Computed values

Task: estimate the revTPSS result for Al1 Ga3 P4 [R3m, #160] ((0001) biaxial strain, ε = +2.4%).
Answer: harmonic average of the effective mass of holes over crystal directions 0.253 m_0

Q: What does PW91 give for As1 Li2 O6 Ta1 [R3, #146]?
A: The harmonic average of the effective mass of holes over crystal directions is 2.304 m_0.

Q: What does PBE give for Cd2 Cl7 K3 [I4/mmm, #139] ((100) plane strained biaxially by -2.25%, remaining dimensions unchanged) (remark: doubtful)?
A: The harmonic average of the effective mass of holes over crystal directions is 1.753 m_0.

Task: estimate the PBEsol result for Ge1 N4 Sn2 [P2_1/m, #11] (-2% uniaxial deformation along [001]) (remark: doubtful).
Answer: harmonic average of the effective mass of holes over crystal directions 6.035 m_0

Q: What does mBJ give for Al2 O6 Sc1 Y1 [R3, #146] (remark: doubtful)?
A: The harmonic average of the effective mass of holes over crystal directions is 1.248 m_0.

Task: estimate the r2SCAN+D3(BJ) result for As5 Ga6 P1 [Cm, #8].
Answer: harmonic average of the effective mass of holes over crystal directions 0.117 m_0

Task: estimate the PBE result for Mo1 O6 W1 [Cmm2, #35] ([100] axis strained by +2%, remaining dimensions unchanged) (remark: doubtful).
Answer: harmonic average of the effective mass of holes over crystal directions 1.886 m_0

Task: estimate the PBE result for matlockite-type BaFCl [P4/nmm, #129] (P = 4.5 GPa).
Answer: harmonic average of the effective mass of holes over crystal directions 1.423 m_0

Q: What does PBE give for yttrium tantalate [P2_1, #4] ((001) biaxial strain, ε = +0.8%)?
A: The harmonic average of the effective mass of holes over crystal directions is 1.880 m_0 and the direction-averaged in-plane stress σ_ip (positive for tension) is 2.541 GPa.

Task: estimate the r2SCAN result for Rb2NaSbCl6 [Fm-3m].
Answer: harmonic average of the effective mass of holes over crystal directions 2.195 m_0

Q: What does PBEsol give for Al7 Ga1 N8 [Cm, #8]?
A: The harmonic average of the effective mass of holes over crystal directions is 0.674 m_0.

Q: What does PBE give for Al3 B1 N6 Y2 [Cm, #8] (remark: doubtful)?
A: The harmonic average of the effective mass of holes over crystal directions is 3.642 m_0.

Q: What does r2SCAN give for a nanosheet of Al2 Se1 Te1?
A: The harmonic average of the effective mass of holes over crystal directions is 0.253 m_0 and the average in-plane Young's modulus of the sheet is 68.16 N/m.

Task: estimate the GLLB-SC result for O6 Si2 Zr1 [C222, #21] (remark: doubtful).
Answer: harmonic average of the effective mass of holes over crystal directions 2.304 m_0

Q: What does r2SCAN give for Na4LiF5 [I4/mmm] (remark: doubtful)?
A: The harmonic average of the effective mass of holes over crystal directions is 3.953 m_0.

Task: estimate the PBEsol result for O6 Si2 Ti1 [C2, #5] (-2% uniaxial deformation along [010]).
Answer: harmonic average of the effective mass of holes over crystal directions 2.723 m_0, strain energy E_s 1.272 meV/atom and σ (uniaxial, tension positive) -0.976 GPa